DFT results

According to DFT-PBEsol, antimony-site silicon in a sheet of Bi4Sb2SeTe8 (1 in 4) has a work function φ of 4.90 eV.
According to DFT-PBEsol, the neutral rubidium self-interstitial in Cs2RbFeF6 (space group #225) (30-atom cell) has a net spin magnetic moment per cell of 14 μB and a maximum spin magnetic moment on a single atom of 3.949 μB.